Formula	Symmetry	Functional	Remark	Compression modulus [GPa]
CsRbCdNiF6	F-43m	HSE	not the ground state	68
VW3B8	P6/mmm	GGA-PBEsol	-	332
ordered Hg0.5Mg0.25Zn0.25Se	I-4	WC	-	54
NbW3	Immm	r²SCAN	-	282
Ba3Sr4	I4/mmm	PET-MAD-S 1.6 (machine-learned potential)	-	10
MgZnGeO4	Imma	rigid-ion Morse (force field)	-	177
Mo3Ge2Si4	I4/mmm	HSE	-	215
FeBi2SnO6	P21/c	SevenNet-0 (machine-learned potential)	-	123
Sr3IrC3P2N	Pm	GGA-PBEsol	-	32
strontium hexafluorogermanate	Fm-3m	GGA-PBEsol	-	54
ordered Mg1.5Zn0.5BiSbN4	P1	MACE-MPA-0+D3(BJ) (machine-learned potential)	doubtful: it relaxed to a cell whose proportions differ from the given one's by over 8%	120
Sc3Pd2Cu	P-3m1	MACE-MPA-0 (machine-learned potential)	-	89
ordered K2PdTe1.5Se0.5	Cm	r²SCAN	-	25
ordered CdGa4Sb4Te0.5S0.5	Pm	PET-OMAD-S (machine-learned potential)	-	47
Li2MgSnSe3S	Pc	SevenNet-0 (machine-learned potential)	-	29
Rh2CuAl3	P4/mmm	GGA-PBEsol	-	181
CaCdV2O7	C2	r²SCAN	-	86
MgRhSi2	Cmcm	GGA-PBEsol	-	131
La2Ir2Au	P2/m	r²SCAN	-	97
Ag2Pt3Cu3	R-3m	EAM (force field)	-	176
ordered Hf0.75Ti0.25O2	Immm	r²SCAN	-	227
ordered Ba1.5Sr1.5GeO	R-3m	r²SCAN	-	46
ordered Ta1.5Nb1.5Mo	R-3m	HSE	-	212
YSc2Al6	P6/mmm	PET-OMat-S (machine-learned potential)	-	78
LaBiTe	Pnma	PET-OMAD-S (machine-learned potential)	-	52
YTi2Rh3	P4/mmm	MACE-MPA-0 (machine-learned potential)	-	138
ordered In0.5Ga0.5P0.5As0.5	P2221	r²SCAN	-	70
Fe5Co2Rh	I4/mmm	GGA-PBEsol	-	214
KYSiSe4	P21	MACE-MPA-0 (machine-learned potential)	-	22
TiCrIrZn	F-43m	MACE-MPA-0 (machine-learned potential)	-	202
Ta4VRe6Si	Amm2	PET-MAD-S 1.6 (machine-learned potential)	-	213
Sr4Ag	Fmmm	GGA-PBEsol	-	17